{"formula": "amorphous Ru48W12N40", "case": "melt-quenched, atoms at rest", "xc": "LDA + Kubo-Greenwood on PBEsol geometries", "remark": "the same calculation in r2SCAN missed its lab check on glasses; a learned potential made the glass", "electrical resistivity in the T → 0 limit [uOhm cm]": 193}